Simulation summary

tetragonal LiCu5As2Se8 (102) [P-4]; RPBE (remark: on the LiCu2AsSe4 side of (102), next to As, Li and Se); activation barrier Ea for dissociating gaseous O2 on the surface, calculated with the RPBE functional: 0.82 eV
CrSe2 [P-3m1], (0001) surface; RPBE (remark: on (0001), next to Se); activation barrier Ea for dissociating gaseous O2 on the surface, calculated with the RPBE functional: 1.51 eV; RPBE energy of the O2 dissociation transition state relative to the gas-phase molecule and clean surface: 1.51 eV; final-state energy EFS for O2 dissociation (adjacent fragments, RPBE): 0.57 eV